Calculated properties

Within r²SCAN+rVV10, PaOI3 in C2/m is found to have a bulk modulus of 19 GPa. Cl$_{6}$GaKNaRb in P2$_{1}$, no. 4 was studied in DFT-r2SCAN, where its density equals 2.61 g/cm³, its energy above competing phases equals 88 meV/atom and its cohesive energy equals 3.16 eV/atom. Within HSEsol, AtBa$_{8}$Bi$_{8}$Cl$_{39}$ in P2, no. 3 is found to have a formation energy of -1.7 eV/atom. Cd$_{2}$F$_{2}$S in P$\bar{3}$m1, no. 164 was studied in DD-r²SCANH with spin-orbit coupling, where its excess of the least direct gap over the band gap by DD-r2SCANH equals 0.02 eV. Within r²SCAN+U, a (310) slab of Ge$_{2}$MoO$_{6}$ in Pbcn, no. 60 is found to have a surface energy of 1.2 J/m2. Within DFT-r2SCAN, a (101) slab of Cu$_{2}$S$_{2}$Se$_{2}$SiZn in C2, no. 5 is found to have a surface energy of 0.5 J/m2. Within r²SCAN+rVV10, Ba3AlBi3 in Cmce is found to have a formation energy of -1.0 eV/atom. Within DD-r²SCANH with spin-orbit coupling, AsNbO$_{5}$ in P4/n, no. 85 is found to have a computed band gap of 5.9 eV. Within DFT-r2SCAN, rhombohedral BaTiO3 in R3m is found to have a shear modulus of 52 GPa and a Young's modulus of 137 GPa. Measurements on BaTiO3 (P4mm) find a Young's modulus of 118 GPa (ceramic, poled). Measurements on BaTiO3 (tetragonal, P4mm) find a shear modulus of 67 GPa (polycrystal, 293 K). A (110) slab of Ir$_{3}$Ni in I4/mmm, no. 139 was studied in DFT-r2SCAN, where its work function equals 4.9 eV. Sc4Ge7Cl in Cmcm was studied in r²SCAN+rVV10, where its bulk modulus equals 85 GPa. B$_{14}$BaGe$_{4}$K$_{2}$N$_{14}$ in P3, no. 143 was studied in DFT-r2SCAN, where its density equals 2.59 g/cm³, its energy above competing phases equals 40 meV/atom and its cohesive energy equals 6.09 eV/atom. Within DFT-r2SCAN, Ag$_{32}$AuF$_{39}$Li$_{8}$ in P4, no. 75 is found to have a volume of 13 Å³/atom. Ba$_{7}$Ca$_{8}$O$_{16}$Sn in Pmn2$_{1}$, no. 31 was studied in r²SCAN0, where its computed band gap equals 3.8 eV. Within DFT-r2SCAN, LiNiO$_{4}$V in Imma, no. 74 is found to have a mean surface energy of the equilibrium shape of 1.03 J/m², a share of the equilibrium shape on its main form of face of 48 %, a flatness of the equilibrium shape of 1.03, an elongation of the equilibrium shape of 1.19, a sphericity of the equilibrium shape of 0.91 and a formation energy of a 5 nm particle of -2.120 eV per atom. Within r²SCAN+rVV10, LiP$_{3}$ in P2$_{1}$/m, no. 11 is found to have a magnetic moment of 0.0 μB/atom.